Calculated properties

compound; system; theory; remark; result
pristine TiN(100); "SiH3(NSi2H6) adsorbed on a full inhibitor layer of butanethiol (bound by BuSH → C4H9S* + ½ H2; 5.6 per nm²), less one molecule per cell,, in-plane cell area 1.78 nm²"; transition-state theory on r2SCAN+rVV10; "not checked against measurements; its electronic state is in doubt; the reference layer relaxed to a lower form; with estimated vibrations"; log10 of the rate constant of molecular desorption in s⁻¹ (150 °C) 12.9
α-cristobalite SiO2(101) with 4.9 NH2 per nm²; MoOCl4 adsorbed, 1.63 nm² cell; optB88-vdW//r2SCAN+rVV10; "not checked against measurements; the slab has a lower form; the surface is metastable, as it has a lower form"; molecular adsorption energy (negative if bound) -1.32 eV